Computed values

the (0001) Ni2O3 surface (R-3, #148) was studied in r²SCAN+U, where its ionisation energy equals 5.59 eV.

Within r²SCAN+rVV10, the (0001) surface of MoB2S4 (R-3m) is found to have an E_surf of 0.16 J/m².

Within r²SCAN+U, an upper bound, Bi8Cr3Fe5O24 (P1, #1) is found to have a potential well depth ΔE of the polar state of 10.9 meV per atom and a polarization switching barrier of 32.3 meV per atom.

Within r²SCAN+rVV10, Ca2NNa4 (P-3m1, #164) is found to have a bulk modulus of 16 GPa.

BaMgPt2O6 (C2/m) was studied in HSE, where its calculated smallest direct gap equals 4.01 eV.

Within r²SCAN+rVV10, AsCl6Rb (F-43m, #216) is found to have a bulk modulus of 12 GPa.

Cr2O3 (R-3c, #167) was studied in r²SCAN+U, where its shear modulus equals 120 GPa and its elastic modulus equals 308 GPa. As measured, it has a shear modulus of 123.2 GPa (α-Al2O3 type (trigonal), single crystal, 293 K, Hill average, ultrasonic pulse) and a Young's modulus of 276 GPa (possibly elevated).

SrFe2O4 (P21) (temperature: 300) was studied in HSE (remark: without scattering by spins), where its maximum directional lattice thermal conductivity κ_lat at room temperature with the HSE06 hybrid functional equals 1.87 W/(m·K), its κL,avg (300 K, isotopically pure, BTE, HSE06) equals 1.64 W/(m·K), its lattice contribution to the a-axis thermal conductivity at room temperature (HSE06 + BTE) equals 1.72 W/(m·K), its lattice thermal conductivity along the b axis at room temperature from the Boltzmann transport equation with HSE06 equals 1.42 W/(m·K) and its c-axis lattice thermal conductivity at room temperature from the Boltzmann transport equation with HSE06 equals 1.75 W/(m·K).

Within r²SCAN, Y5Ir2Bi (I4/mcm) is found to have a mass density of 8.29 g/cm^3, an energy above the convex hull of competing phases of 28 meV per atom, an atomisation energy per atom of 5.48 eV atom⁻¹ and an electronic DOS g(EF) of 0.87 per eV per atom.

Within GGA-PBEsol, the (211) surface of Au3Hg (Pm-3m) is found to have a workfunction of 4.92 eV.

Within r²SCAN+rVV10, Al2CdN4Si (Pmn21, #31) is found to have a volume of 11.1 A^3/atom.

Al2Ge4O11 (P-1) was studied in r²SCAN+D4, where its bulk modulus equals 52 GPa.

Within GGA-PBEsol, BiCl6Lu (R3, #146) is found to have a bulk modulus of 5 GPa.

Within r²SCAN, FeMo8V (R3m, #160) is found to have a ΔEf of 0.02 eV atom⁻¹.

Within r²SCAN, Al3GeMn2 (P21, #4) is found to have a volume of 14.2 A^3/atom.

Within HSE, Pt2Se2SiSn (R3, #146) is found to have a calculated band gap of 1.04 eV.